Simulation summary

According to PBEsol on HSE06 geometries, the H interstitial next to a Mg-on-Al substitution in corundum (Al2O3) (charge +2, spin 1, about C1 symmetry, nucleus: Al with 6 O at 1.83 to 2.01 Å, 1.99 Å from the atom with the most spin) (remark: the isotropic part lacks core polarization) has an isotropic ²⁷Al hyperfine coupling a of -11.2 MHz and an axial ²⁷Al hyperfine coupling b (A∥ = a + 2b) of -0.33 MHz.

According to DD-PBE0 on HSE06 geometries, an As-on-N substitution in 2H-AlN (charge +1, spin 1/2, about C3v symmetry, nucleus: Al with 4 N at 1.88 to 1.90 Å, 3.61 Å from the atom with the most spin, mean of 6 alike) (remark: the isotropic part lacks core polarization) has an isotropic ²⁷Al hyperfine coupling a of -1.93 MHz and an axial ²⁷Al hyperfine coupling b (A∥ = a + 2b) of 0.29 MHz.